Compound & Space group & Functional & Occupation n_5d per La atom & Occupation n_4f per La atom & DOS-weighted average of E − EF over occupied La 4f states [eV] & Occupation n_5d per Au atom & DOS-weighted average of E − EF over occupied Au 5d states [eV] & Occupation n_3p per S atom \\
\hline
LaAuS & R-3m & r2SCAN+rVV10 & 1.8 & 0.2 & -2.80 & 9.7 & -4.47 & 4.6 \\